r2SCAN gives elemental ruthenium (Ru) in P6$_3$/mmc ((0001)[1$\bar{1}$00] shear at a constant hydrostatic pressure of 8 GPa, other stress components relaxed, stress and strain relative to the hydrostatic state) a Ru–Ru distance for the most elongated Ru–Ru neighbor pair under 14% shear strain of 2.916 Å and a Ru–Ru distance for the most elongated Ru–Ru neighbor pair under 17.5% shear strain of 3.092 Å.